First-principles data

Task: estimate the HSE06 result for interstitial O near the interface of amorphous Al2O3 on β-Ga2O3(-201) (0.7 Å into the β-Ga2O3 from interface 1, bonded to 1 Al + 1 Ga + 1 O at charge +1, bonded to 3 Al at charge -2) (remark: one site in one model; the defect moves or rebonds away from this site; its depth differs with its charge).
Answer: total spin magnetization in charge state -2 0.00 μB, shortest bond distance from the O atom, to a neighbouring Al, charge state -2 1.757 Å and IAO charge on the oxygen atom (q = -2) -0.88 e

Task: estimate the HSE06 result for interstitial H near the interface of SiO2 on relaxed Si0.25Ge0.75(001) (located 1.0 Å inside the amorphous SiO2 layer from interface 2, coordinated by 1 Ge + 1 Si at charge +1 and by 1 Si at charge -1) (remark: one site in one model).
Answer: total spin magnetization in charge state 0 1 μB, shortest bond distance from the H atom, to a neighbouring Si, charge state 0 1.457 Å, IAO charge on the hydrogen atom (q = 0) -0.17 e and maximum on-site spin moment from Hirshfeld partitioning, on Ge, charge state 0 0.39 μB

Q: What does HSE06 give for interstitial H in the GeO2/Ge(001) interface region (2.5 Å on the Ge side of interface 2, coordinated by 1 O at charge +1 and by 1 Ge at charge -1) (remark: one site in one model)?
A: The total spin magnetization in charge state 0 is 1 μB, the shortest bond distance from the H atom, to a neighbouring Ge, charge state 0 is 1.529 Å, the IAO charge on the hydrogen atom (q = 0) is -0.06 e and the maximum on-site spin moment from Hirshfeld partitioning, on Ge, charge state 0 is 0.37 μB.

Q: What does HSE06 give for a near-interface oxygen vacancy at SiO2/4H-SiC(1-100) (at a depth of 3.1 Å in amorphous SiO2 from interface 1, 2-fold coordinated by Si) (remark: one site in one model)?
A: The total spin magnetization in charge state 0 is 0.00 μB and the smallest Si-Si interatomic distance across the vacant site (charge state 0) is 2.45 Å.

Task: estimate the RPBE-D3(0) on r2SCAN+rVV10 geometries result for free-standing graphene with a single C vacancy whose 3 rim atoms are replaced by N (sheet cell of 71 atoms, periodically repeated).
Answer: net spin moment 0.89 μB

Task: estimate the HSE06 result for near-interfacial oxygen vacancy in the HfO2/GaN(0001) system (GaN(0001)/a-HfO2, Ga face, interface 1, 3.3 Å into a-HfO2, site coordinated by 4 Hf) (remark: one site in one model).
Answer: total spin magnetization in charge state 0 0.00 μB and smallest Hf-Hf interatomic distance across the vacant site (charge state 0) 3.07 Å

Q: What does HSE06 give for N on O's site with added H near the interface of amorphous HfO2 on amorphous In2O3 (2.3 Å into the amorphous In2O3 from interface 1) (remark: one site in one model; the passivant doesn't stay bonded at the defect; its depth differs with its charge)?
A: The total spin magnetization in charge state +5 is 1 μB and the maximum on-site spin moment from Hirshfeld partitioning, on N, charge state +5 is 0.59 μB.

Q: What does HSE06 give for near-interfacial C_i defect in a SiO2/Si3N4 stack (1.3 Å into the amorphous SiO2 from interface 2, bonded to 1 N + 1 O + 1 Si at charge +2, bonded to 1 O + 2 Si at charge -2) (remark: one site in one model; its depth differs with its charge)?
A: The total spin magnetization in charge state +2 is 0.00 μB, the shortest bond distance from the C atom, to a neighbouring O, charge state +2 is 1.290 Å and the IAO charge on the carbon atom (q = +2) is 0.23 e.